Calculated properties

DFT-r2SCAN predicts that Ga3Mn6Cr (space group P2_1/m) has a formation energy of -0.1 eV/atom. r2SCAN+rVV10 gives AuPtSe4 (space group C2/m) a formation energy of -0.2 eV/atom. DFT-r2SCAN gives CaAg(CO3)2 (space group C2/c) a formation energy of -1.6 eV/atom. DFT-r2SCAN gives K2SrZn2O4 (space group C2/m) a formation energy of -1.9 eV/atom. DFT-r2SCAN predicts that CuZr4P (space group P4/mcc) has a formation energy of -0.6 eV/atom. DFT-r2SCAN gives CrPd14In (space group P4/mmm) a formation energy of -0.2 eV/atom. r2SCAN+U predicts that Fe2Li3HP4O14 (space group P-1) has a formation energy of -2.3 eV/atom. DFT-r2SCAN predicts that Cu3Pt4Pd2 (space group P3m1) has a formation energy of -0.1 eV/atom. DFT-r2SCAN predicts that AuPtPdZr (space group I-4m2) has a formation energy of -0.8 eV/atom. r2SCAN+rVV10 predicts that Ga2Te2BrCl (space group Cm) has a formation energy of -0.7 eV/atom. DFT-r2SCAN predicts that TlLi2PS4 (space group I-42m) has a formation energy of -0.9 eV/atom. DFT-r2SCAN predicts that Pt9NbMg2 (space group P4/mmm) has a formation energy of -0.7 eV/atom.